First-principles data

When UBi2Cs2Se6 (C2/m) is calculated with r2SCAN+rVV10, the sizes of spin moments (with spin-orbit coupling, U) is 1.85 μB.